Calculated properties

PBEsol run on BaCuCrTe3 [P21/m] finished: magnetic moment per atom = 0.5 μ_B/atom
PBEsol run on Mg3Sc3Rh2 [P-62m], neutral scandium-site vacancy, 24-atom supercell finished: electronic DOS in a window of about ±0.4 eV centered on the Fermi energy = 0.715 states/eV per atom
HSE06 run on MgPb7Se8 [P-1], neutral copper at an interstitial site, 32-atom supercell finished: theoretical largest gap near EF = 0.900 eV, theoretical E_LUMO − E_HOMO = 0.000 eV
TASK run on YBiSe (100) [P4/nmm], 8.4 Å thick film finished: EA = 3.5 eV
PBEsol run on MgCu6Zn6 (10-11) [P6/mmm], 11.4 Å thick film finished: work function = 4.5 eV
PBEsol+DMFT run on Ti2CO, slab cut parallel to the (110) plane, t ≈ 8 Å, outermost Ti atoms replaced with Mn finished: theoretical band gap = 0.0 eV
PET-OMAD-S (machine-learned potential) run on NbPd8 [I4/mmm] finished: B0 = 198 GPa
r2SCAN+rVV10 run on CsRbCa2As2 [P4mm] finished: onset energy of strong light absorption (abs. coeff. 10/μm) = 2.506 eV, 589 nm reflectivity = 24.52 %, 589 nm refractive index = 2.961, optical constant k at λ = 589 nm = 0.027, 193 nm refractive index = 1.050, optical constant k at λ = 193 nm = 0.984
PBEsol run on Ca2Pt4CuGe3 [P-4m2], neutral platinum-site vacancy (site 2 of 3), 30-atom supercell finished: electronic DOS in a window of about ±0.4 eV centered on the Fermi energy = 0.439 states/eV per atom
HSE06 run on IrGe4 [P3121], scandium atom occupying an iridium lattice site, on 1 of 6 sublattice sites finished: electronic DOS in a window of about ±0.4 eV centered on the Fermi energy = 0.250 states/eV per atom
r²SCAN run on SrMg6In6 [C2/m], neutral Mg vacancy (site 2 of 3), 26-atom cell finished: average outward breathing displacement of the defect's nearest neighbours = -0.087 angstrom, maximum displacement of a host atom from its unrelaxed position = 0.211 angstrom
MACE-MPA-0 (machine-learned potential) run on La5Y3Bi4As2Te2 [Cm] finished: E_f = -1.3 eV per atom
PBEsol run on Al6PAs5 [Cm] finished: longitudinal wave velocity of the polycrystalline aggregate = 6.068 km/s, isotropic aggregate VS = 3.398 km/s, ΘD (elastic) = 398.7 K
PBEsol run on orthorhombic BeSiN2 [Pna21], Ga substituting for Be, 1 in 8 finished: total spin magnetic moment of the cell = 1 Bohr magnetons, largest local magnetic moment (spin contribution) = 0.069 Bohr magnetons
HSE06 run on Li2VGeO5 [P4/nmm], magnesium atom occupying a lithium lattice site, x_Mg = 12.5% finished: theoretical E_LUMO − E_HOMO = 0.048 eV, total spin magnetic moment of the cell = 5 Bohr magnetons, largest local magnetic moment (spin contribution) = 1.156 Bohr magnetons
PBEsol run on ScCr2Ga4 (101) [I4/mmm], 7.8 Å thick film (remark: doubtful) finished: surface energy γ = 1.5 J/m²
HISS+SOC run on ScTlGeBr6 [P312], (11-20) surface, 14.0 Å film finished: EA = 3.2 eV
optB88-vdW run on Cd2SPo (110) [I-42d], 6.7 Å thick film finished: EA = 3.9 eV
r²SCAN run on Ti3InN [R-3m] finished: unit-cell parameter a = 5.942 angstrom, unit-cell edge length c = 7.177 angstrom
r²SCAN run on WMo2S5Te [P3m1], antimony atom occupying a tellurium lattice site, on 1 of 7 sublattice sites (remark: doubtful: the moment doesn't fit the electron count, so bands are partly filled on this k-mesh) finished: total spin magnetic moment of the cell = 0.770 Bohr magnetons, largest local magnetic moment (spin contribution) = 0.098 Bohr magnetons
SevenNet-l3i5 (machine-learned potential) run on TiNbAlC [P-3m1], Hf substituting for Ti, 1 in 8 finished: substitution energy E_sub = 0.2 eV
r²SCAN run on LuScS2Br2, nanosheet (remark: doubtful) finished: ionization energy = 7.1 eV
PBEsol run on B2NP [R3m] finished: atomic volume = 9 A^3/atom
HISS run on Y6Si2PTe3 [C2/m] finished: electronic DOS in a window of about ±0.4 eV centered on the Fermi energy = 0.192 states/eV per atom
PBE0 run on CuCdGaS3 [Cm] finished: theoretical largest gap near EF = 2.102 eV, theoretical E_LUMO − E_HOMO = 2.102 eV
PBEsol run on W2C3 [Imm2] finished: electronic DOS in a window of about ±0.4 eV centered on the Fermi energy = 0.339 states/eV per atom
r2SCAN+D3(BJ)-ATM+SOC run on SrLa2Ag (110) [P4mm], 8.0 Å thick film finished: electronic DOS in a window of about ±0.2 eV centered on the Fermi energy = 1.152 states/eV per atom
rVV10 run on In5Ga3Te4Se4 [Cm], sheet, 2 layers finished: me* = 0.32 m0
PBEsol run on SmRu2Ge2 [I4/mmm] finished: electronic DOS in a window of about ±0.2 eV centered on the Fermi energy = 2.465 states/eV per atom, spin polarisation near the Fermi level = 75.91 %, largest local magnetic moment (spin contribution) = 5.372 Bohr magnetons
r²SCAN run on Zn6S3Se2Te [Cm], antimony atom occupying a sulfur lattice site (site 2 of 3), on 1 of 9 sublattice sites finished: unit-cell parameter a = 14.86 angstrom, b-axis length = 3.997 angstrom, unit-cell edge length c = 9.450 angstrom, average nearest-neighbor distance at the 4-coordinate dopant site = 2.596 angstrom, relative variation of the volume per atom = 2.101 %
GAM run on HfTi5N5 [P-1], C substituting for N (site 1 of 3), 1 in 15 finished: substitution energy E_sub = 1.5 eV
PBEsol run on Ir3Cu [P4/mmm], neutral iridium antisite on the copper site, 32-atom host supercell, Cu-rich regime finished: E_f = 0.2 eV